According to WC, a neutral nitrogen vacancy (next to 4 Hf, 1 Nb and 1 Ti) in NbTiHfN<sub>3</sub> (space group No. 107) (relative to the pure elements, supercell of 30 atoms) (remark: doubtful: it includes the strain energy of another functional's geometry) has a defect formation energy of 3.68 eV. At the DFT (LDA) level, BiNaAsBr (space group No. 160) (remark: doubtful: it includes the strain energy of another functional's geometry) shows an energy of formation of -0.77 eV per atom. At the PBE+D3(BJ) level, ZrTe<sub>2</sub> (space group No. 164) shows a density of states within about 0.2 eV of the Fermi level of 0.336 states/eV per atom and a mean Fermi velocity of 5.426 10⁵ m/s. According to DFT (LDA), a two-dimensional structure of Janus PtSSe (space group No. 156) (2-layer-thick film) (remark: doubtful) has an ionization potential of 5.90 eV. At the DFT (LDA) level, the (0001) surface plane of quartz (SiO<sub>2</sub>) (space group No. 154) (7.3 Å thick layer) shows an ionization potential of 8.51 eV. When SiO2 (amorphous) is measured, the ionisation energy is 9.4 eV. According to DFT-PBE, Cd substituting for Al in 2H-AuAlO2 (space group P63/mmc) (1 in 8) (remark: doubtful) has a lattice constant c of 12.33 Å. At the rSCAN level, a phosphorus substitutional in Si (space group No. 166) (6.25% P doping, -2% biaxial strain in the (111) plane) shows a calculated gap between filled and empty levels of 0.000 eV. According to DFT (r2SCAN), ordered Cd<sub>0.5</sub>Zn<sub>0.5</sub>Te (space group No. 31) has a volume of 31.8 Å³ per atom. According to DFT-PBEsol, Mg3ZnO4 (space group Pm-3m) has a volume of 9.5 Å³ per atom. According to DFT (LDA), Cl substituting for S (site 3 of 3) in Sn2S3Se (space group P3m1) (1 in 12) (remark: doubtful: it includes the strain energy of another functional's geometry) has a substitution energy of -0.56 eV. According to PW91, the (100) surface of In2BAs3 (space group Imm2) (3.9 Å film) has a calculated smallest direct gap of 1.341 eV. At the DFT (r2SCAN) level, Ag substituting for Cu (site 2 of 2) in MgCuO2 (space group P21/m) (1 in 8) shows a substitution energy of 1.12 eV.